Computed values

Within r2SCAN+rVV10 shifted to the HSE06 gap, Y2MgTe4 [C2/m, no. 12] is found to have a principal refractive index at 589 nm (13° from a) of 3.17, a refractive index at 15° from [001] at a wavelength of 589 nm of 3.37 and a nb(589 nm) of 3.41.
Tb3Si2O6Cl5 [C2/m] was studied in r2SCAN shifted to the HSE06 gap, where its principal refractive index at 589 nm (7° from a) equals 1.73, its refractive index n for 589 nm light polarised almost normal to the a–b plane equals 1.74 and its nb(589 nm) equals 1.79.
C12H14O10 [P-1] was studied in r2SCAN+rVV10 shifted to the HSE06 gap, where its principal refractive index at 589 nm (18° from a) equals 1.56, its refractive index at 589 nm nearly normal to the ac plane equals 1.79 and its refractive index at 19° from [001] at a wavelength of 589 nm equals 1.85.
SrBiVO5 [P-1, no. 2] was studied in r2SCAN shifted to the HSE06 gap, where its principal refractive index at 589 nm (27° from a) equals 2.07, its refractive index at 33° from [001] at a wavelength of 589 nm equals 2.10 and its refractive index at 589 nm in a direction 36° from the b axis equals 2.15.